First-principles data

LDA+U run on TiSiCO6 [P2] (remark: doubtful: it includes the strain energy of another functional's geometry) finished: energy of mixing from TiSi2O6 and TiC2O6 in the C222 structure = 1.519 meV/atom